First-principles data

According to RPBE ΔSCF on r²SCAN+rVV10 geometries, an Al atom (bonded to C, and to 3 Mo of the surface) of intact adsorbed AlHMe2 on uncovered (110) face of molybdenum (adsorption density 0.89 nm⁻²) (remark: not checked against measurements; partly dissociated, with a bond stretched by over 18%; at best metastable, as a reacted form is lower) has a core-level Al 2p3/2 binding-energy shift (relative to Al bonded to H and 2 C in gaseous AlHMe2, after adding the adsorbate-free surface's work function) of -2.67 eV.
According to HSE06-D3(BJ)//r²SCAN+rVV10, the etch step *OH + *OH → *O + H2O(g) (H2O forming from OH and a neighbouring OH; once the site has reacted with 2 HCl) on bare rutile SnO2(110) (1.29 nm² cell) (remark: not checked against measurements; sensitive to the slab's thickness; the initial surface may have a lower form) has a reaction energy E_rxn with the separated products as the final state of 3.53 eV and a ΔE_rxn to the adsorbed (pre-desorption) products of 1.66 eV.
According to HSE06, Cu on Si's site in 3C-SiC in F-43m (3C polytype, charge -2, spin 1/2, about C1 symmetry, nucleus: C with 3 Si at 1.81 to 1.83 Å and 1 Cu at 2.02 Å, 2.02 Å from the atom with the most spin) has a smallest-magnitude principal value of the ¹³C hyperfine tensor of 14.4 MHz, a principal ¹³C hyperfine coupling constant of intermediate magnitude of 15.1 MHz, a largest-magnitude principal value of the ¹³C hyperfine tensor of 45.9 MHz and a core polarisation term of the ¹³C isotropic HFCC of -11.0 MHz.
According to r²SCAN+rVV10, the etch step (*Si)2(*SiBr)SiBr + F(g) → (*Si)2SiBrF + *SiBr• (F• breaking the Si-Si dimer bond) on Si(100) 2×1 with both atoms of every dimer bearing one Br (simulation cell with a 1.18 nm² cross-section parallel to the surface) (remark: its electronic state is in doubt; other bonds change too; the etchant has already bound at the start; the saddle may be that of another motion) has a change in zero-point energy from the separated reactants to the transition state of 0.02 eV.
According to RPBE ΔSCF on r²SCAN+rVV10 geometries, a Si atom (in ClSi; bonded to Cl, and to 4 Ta of the surface) of reacted Si2Cl6 (split into ClSi (on Ta), 5 × Cl (on Ta) and Si (on Ta)) on bare Ta(110) (coverage 0.81 per nm²) (remark: its lab check passed, but had no case like this; other products may be lower) has a Si 2p3/2 binding energy (referenced to the Fermi level, calibrated to one measured line) of 98.99 eV.
At the PBEsol (partly with r²SCAN force constants) + T-matrix level, Br on O's site in α-Al2O3 in R-3c (charge +1) (remark: not checked against measurements; the defect's scattering is probably a little low; a charged defect's resonance can depend on the cell's size) shows a minimum resonant phonon-scattering frequency, sharp or broad, from the phase shifts δ(ω) of 3.8 THz.
According to r²SCAN+rVV10//rev-vdW-DF2, TiF4 + Si → TiF3 + SiF (all species adsorbed on Si/Ti-terminated Ti5Si3(0001)) (remark: this method puts whole depositions too far uphill; run without spin, with rev-vdW-DF2's change with spin added; the program warned about an electronic state) has a reaction energy with each species adsorbed separately of 0.00 eV.
According to r²SCAN molecular dynamics, the recoil ejection of Hf from the surface of reconstructed m-HfO2(001) with S_O substitutions at 11.4 nm⁻², introduced after reconstruction of the bare surface (outward normal recoil of Hf (2 Hf-O, 5 Hf-S surface bonds, depth 1.36 Å below the top atom), cell area 1.06 nm², 0 K) (remark: not checked against measurements; it probably has to squeeze past another atom) has a recoil energy threshold for removal of Hf as HfS2 of 20.6 eV.
According to HSE06, the N-C pair (NO–CN) in Si2N2O (disilicon dinitride oxide) in Cmc2_1 (ground-state configuration in each charge state) (remark: not checked against measurements) has a lowest principal elastic dipole moment at charge 0 (positive sign: defect expands the lattice) of -16.3 eV, a middle principal value of the elastic dipole tensor P_ij at q = 0 (positive = expands the crystal) of 2.0 eV and a largest principal value of the elastic dipole tensor in charge state 0 (positive for lattice expansion) of 10.9 eV.
According to PBEsol on r²SCAN+rVV10 geometries, a free-standing (-111) film of 6 cation layers cut from monoclinic (P21/c) ZrO2 (2×1 cell, bare, doped with 2 La for Zr and 1 O vacancy per 89 Å² cell, dopants in the middle layers) (remark: not checked against measurements) has a reaction energy for La doping that consumes hexagonal La2O3 and yields monoclinic ZrO2 of 0.895 eV per La and a magnitude of the doping-induced change in the vacuum-level step of 0.29 eV.
At the r²SCAN on PBEsol geometries level, randomly distributed Mg_Ir substitutional defects in Ir (iridium) in Fm-3m (concentration of 5.8 per 100 host sites) shows a density of states at the Fermi level of 0.82 states/(eV atom).
At the rev-vdW-DF2 level, the band of the O-H stretch of weakly hydrogen-bonded OH bonded to Si (one mode per cell) at the reacting site after the step O-H* + Mo(NMe2)4 → O-Mo(NMe2)3* + HNMe2 on α-cristobalite SiO2(101) slab bearing 4.9 single silanols (≡Si-OH) per square nanometer of surface (cell covering 1.6 square nanometres) (remark: such values missed their lab check in r2SCAN+rVV10; the product may have lower forms) shows a harm. freq. of 3572 cm-1.